First-principles data

| compound | symmetry | system | functional | result |
|---|---|---|---|---|
| tetragonal PdAu12Ag3 | P4/mmm, tetragonal | neutral vacant Au site (site 5 of 5), 32 atoms/cell | HSE06 hybrid DFT | density of states within about 0.4 eV of the Fermi energy 0.251 states/eV per atom |
| PtIn5 | P21/m | (100) surface, 12.5 Å film | HSE06 hybrid DFT | density of states within about 0.4 eV of the Fermi energy 0.344 states/eV per atom |
| rhombohedral HfTaNb2C4 | R3m, rhombohedral | O atom occupying a C lattice site (next to 3 Hf and 3 Nb), site fraction 1/16 | DFT (PBEsol) | density of states within about 0.4 eV of the Fermi energy 0.290 states/eV per atom |
| tetragonal KPrTe4 | P4/nbm, tetragonal | - | PBEsol+SOC | density of states within about 0.4 eV of the Fermi energy 1.096 states/eV per atom; highest spin moment of any atom 1.903 μ_B; largest single-atom μ_orb (magnitude) 1.692 μ_B |